First-principles data

We ran rev-vdW-DF2//r2SCAN+rVV10 on the reaction N-H* + MoO2(acac)2 → N-MoO2(acac)* + Hacac (MoO2(acac)2 = bis(acetylacetonato)dioxomolybdenum) at a full inhibitor layer of acetic acid (bound by AcOH + NH2* → C2H3O2* + NH3; 4.3 per nm²), less one molecule per cell, on amorphous Si3N4 with 4.3 NH2 and 4.3 NH per nm² (1.16 nm² cell) (remark: not checked against measurements; its edge-sharing tetrahedra may be unusually reactive; one patch of a glass that a learned potential made; the slab has a lower form) and found that its transition-state energy relative to the separated reactants is 0.67 eV, its ΔETS = ETS(with inhibitor) − ETS(without inhibitor), best site on each surface is 1.01 eV, its adsorbed-product state energy with respect to the isolated reactants is -0.46 eV and its overall reaction energy, separated reactants to separated products is 0.05 eV.

We ran r2SCAN+rVV10 on the reaction O-Ru(EtCp)* + O3 → O-Ru(EtCpO3)* (oxidant's insertion; following O-H* + Ru(EtCp)(dmpd) → O-Ru(EtCp)* + Hdmpd; the grafted Ru is bonded to one O and one OH of the surface; dmpd = 2,4-dimethylpentadienyl) on α-cristobalite SiO₂(101) terminated by 4.9 non-geminal single silanol groups per nm² (A = 1.63 nm² per surface cell) (remark: not checked against measurements; a spin crossing wasn't calculated; its electronic state is in doubt; one determinant describes ozone poorly) and found that its transition-state energy relative to the separated reactants is -0.51 eV and its barrier for the reverse reaction is 0.90 eV.